{"compound": "ordered Zr0.4Ti0.6N", "space_group": "C2/m, no. 12", "system": "(100) slab, 18.0 Å film", "method": "PBE", "mean distance to the nearest neighbour [Å]": 2.095, "distance between the film's outermost nuclei [Å]": 16.77, "shortest distance between two atoms [Å]": 1.910}